{"compound": "Sc2HfFe5Co", "space_group": "P-3m1", "method": "r²SCAN", "elastic shear modulus [GPa]": 80, "elastic modulus (E) [GPa]": 200}
{"compound": "Cu₂Si₃O₇", "space_group": "P2₁/m", "method": "r2SCAN+U+rVV10", "elastic shear modulus [GPa]": 26, "elastic modulus (E) [GPa]": 61}